Calculations on γ0-lithium magnesium orthosilicate with r²SCAN yield a rms displacement along one axis at 0 K (Li) of 0.081 Å, a rms displacement along one axis at 0 K (Mg) of 0.051 Å, a rms displacement along one axis at 0 K (Si) of 0.041 Å and a rms displacement along one axis at 0 K (O) of 0.056 Å.
Calculations on half-Heusler DyPtSb with r²SCAN yield a rms displacement along one axis at 0 K (Dy) of 0.031 Å, a rms displacement along one axis at 0 K (Pt) of 0.032 Å and a rms displacement along one axis at 0 K (Sb) of 0.034 Å.
With r²SCAN+rVV10, we obtain for C2H3BF4LiN (space group P2_1/c) a rms displacement along one axis at 0 K (Li) of 0.091 Å, a rms displacement along one axis at 0 K (B) of 0.067 Å, a rms displacement along one axis at 0 K (C) of 0.083 Å, a rms displacement along one axis at 0 K (N) of 0.090 Å, a rms displacement along one axis at 0 K (H) of 0.179 Å and a rms displacement along one axis at 0 K (F) of 0.082 Å.
With r²SCAN+U, we obtain for SrCo2(PO4)2 (space group P-1) a rms displacement along one axis at 0 K (Sr) of 0.041 Å, a rms displacement along one axis at 0 K (Co) of 0.045 Å, a rms displacement along one axis at 0 K (P) of 0.042 Å and a rms displacement along one axis at 0 K (O) of 0.061 Å.
With r²SCAN+rVV10, we obtain for In3AlSb4 (space group P-43m) a rms displacement along one axis at 0 K (In) of 0.043 Å, a rms displacement along one axis at 0 K (Al) of 0.056 Å and a rms displacement along one axis at 0 K (Sb) of 0.040 Å.
With r²SCAN+rVV10, we obtain for Ba2ZnAs2 (space group Cmc2_1) a rms displacement along one axis at 0 K (Ba) of 0.041 Å, a rms displacement along one axis at 0 K (Zn) of 0.050 Å and a rms displacement along one axis at 0 K (As) of 0.045 Å.
With r²SCAN+rVV10, we obtain for Ca5TeSe4 (space group I4/m) a rms displacement along one axis at 0 K (Ca) of 0.052 Å, a rms displacement along one axis at 0 K (Te) of 0.038 Å and a rms displacement along one axis at 0 K (Se) of 0.044 Å.
Calculations on ZnCoP2O7 (space group P2_1/c) with r²SCAN+U yield a rms displacement along one axis at 0 K (Zn) of 0.043 Å, a rms displacement along one axis at 0 K (Co) of 0.042 Å, a rms displacement along one axis at 0 K (P) of 0.039 Å and a rms displacement along one axis at 0 K (O) of 0.057 Å.
Calculations on YWN3 (space group Ama2) with r²SCAN yield a rms displacement along one axis at 0 K (Y) of 0.039 Å, a rms displacement along one axis at 0 K (W) of 0.026 Å and a rms displacement along one axis at 0 K (N) of 0.056 Å.
Calculations on Pd3TlH (space group Pm-3m) with r²SCAN yield a rms displacement along one axis at 0 K (Pd) of 0.039 Å, a rms displacement along one axis at 0 K (Tl) of 0.032 Å and a rms displacement along one axis at 0 K (H) of 0.202 Å.
With r²SCAN, we obtain for cesium hypophosphite (space group Pnma) a rms displacement along one axis at 0 K (Cs) of 0.055 Å, a rms displacement along one axis at 0 K (H) of 0.172 Å, a rms displacement along one axis at 0 K (P) of 0.072 Å and a rms displacement along one axis at 0 K (O) of 0.090 Å.
Calculations on Er4Rh7Sb6 (space group Im-3m) with r²SCAN yield a rms displacement along one axis at 0 K (Er) of 0.035 Å, a rms displacement along one axis at 0 K (Rh) of 0.038 Å and a rms displacement along one axis at 0 K (Sb) of 0.033 Å.
With r²SCAN, we obtain for BeCdSn2P4 (space group I-4) a rms displacement along one axis at 0 K (Be) of 0.070 Å, a rms displacement along one axis at 0 K (Cd) of 0.043 Å, a rms displacement along one axis at 0 K (Sn) of 0.037 Å and a rms displacement along one axis at 0 K (P) of 0.049 Å.
With r²SCAN, we obtain for TiW (space group Fd-3m) a rms displacement along one axis at 0 K (Ti) of 0.043 Å and a rms displacement along one axis at 0 K (W) of 0.029 Å.
Calculations on potassium cyanamide (space group C2/m) with r²SCAN yield a rms displacement along one axis at 0 K (K) of 0.063 Å, a rms displacement along one axis at 0 K (C) of 0.063 Å and a rms displacement along one axis at 0 K (N) of 0.075 Å.
With r²SCAN, we obtain for BiCu6O8 (space group Fm-3m) a rms displacement along one axis at 0 K (Bi) of 0.028 Å, a rms displacement along one axis at 0 K (Cu) of 0.040 Å and a rms displacement along one axis at 0 K (O) of 0.054 Å.
With r²SCAN+U, we obtain for pyr-iron(III) fluoride a rms displacement along one axis at 0 K (Fe) of 0.041 Å and a rms displacement along one axis at 0 K (F) of 0.065 Å.
With r²SCAN+U, we obtain for CaNi2O3(O2) (space group Pmmn) a rms displacement along one axis at 0 K (Ca) of 0.052 Å, a rms displacement along one axis at 0 K (Ni) of 0.038 Å and a rms displacement along one axis at 0 K (O) of 0.057 Å.
Calculations on La3BiO3 (space group C2/m) with r²SCAN yield a rms displacement along one axis at 0 K (La) of 0.035 Å, a rms displacement along one axis at 0 K (Bi) of 0.035 Å and a rms displacement along one axis at 0 K (O) of 0.063 Å.
With r²SCAN, we obtain for half-Heusler ZrRuTe a rms displacement along one axis at 0 K (Zr) of 0.034 Å, a rms displacement along one axis at 0 K (Ru) of 0.033 Å and a rms displacement along one axis at 0 K (Te) of 0.032 Å.
With r²SCAN+U, we obtain for AlCrSnO6 (space group P42nm) a rms displacement along one axis at 0 K (Al) of 0.044 Å, a rms displacement along one axis at 0 K (Cr) of 0.036 Å, a rms displacement along one axis at 0 K (Sn) of 0.031 Å and a rms displacement along one axis at 0 K (O) of 0.052 Å.
With r²SCAN, we obtain for SrCaAl2Si2N6 (space group P1) a rms displacement along one axis at 0 K (Sr) of 0.039 Å, a rms displacement along one axis at 0 K (Ca) of 0.050 Å, a rms displacement along one axis at 0 K (Al) of 0.042 Å, a rms displacement along one axis at 0 K (Si) of 0.039 Å and a rms displacement along one axis at 0 K (N) of 0.052 Å.
Calculations on Sr2YAgSe4 (space group P2/m) with r²SCAN+rVV10 yield a rms displacement along one axis at 0 K (Ag) of 0.071 Å, a rms displacement along one axis at 0 K (Sr) of 0.044 Å, a rms displacement along one axis at 0 K (Y) of 0.042 Å and a rms displacement along one axis at 0 K (Se) of 0.044 Å.
Calculations on WC-type ruthenium monoboride with r²SCAN yield a rms displacement along one axis at 0 K (Ru) of 0.028 Å and a rms displacement along one axis at 0 K (B) of 0.056 Å.